Calculated properties

Crystal	Symmetry	Case	Theory	Result
Al5C3N	#186	-	PBEsol	lowest optical phonon at the zone centre (negative if imaginary) 80.41 cm⁻¹; mean electronic relative permittivity 7.266; long-wavelength refractive index (mean over directions) 2.696
Hf3Au2	I4/mmm	-	r2SCAN	density of states within about 0.2 eV of the Fermi level 1.007 states/eV per atom
CaB2GeO6	#148	-	B3LYP	bulk modulus 134 GPa
hexagonal close-packed Ti	-	+0.5% uniaxial strain along [11-20]	LDA	density of states within about 0.2 eV of the Fermi level 1.223 states/eV per atom; mean Fermi velocity 2.553 10⁵ m/s; energy relative to the unstrained cell 0.140 meV/atom; uniaxial stress, positive in tension 0.418 GPa
Sr2MgAs2	Cmc21	-	LDA	volume 27 Å³ per atom
LaZrN2	R-3m	on the lattice of YZrN2	optB86b-vdW	density of states within about 0.2 eV of the Fermi level 0.233 states/eV per atom; mean Fermi velocity 8.067 10⁵ m/s
Pb2GeSn	#25	at 4.5 GPa	r2SCAN	volume 32 Å³ per atom
CaSc2ZrO6	#146	at 7.5 GPa	r2SCAN	lowest optical phonon at the zone centre (negative if imaginary) 188.3 cm⁻¹; mean electronic relative permittivity 4.200; long-wavelength refractive index (mean over directions) 2.049; birefringence (extraordinary less ordinary index) -0.074
Ta4CuGa	#97	-	PBEsol+SOC	density of states within about 0.2 eV of the Fermi level 0.700 states/eV per atom
RbTaSCl4	#5	+2% biaxial strain in the (010) plane	r2SCAN	static dielectric constant 7
TeS2	#43	-	HISS	theoretical band gap 2.0 eV
In2GaAsSb2	#115	at 8 GPa	HISS	theoretical band gap 1.1 eV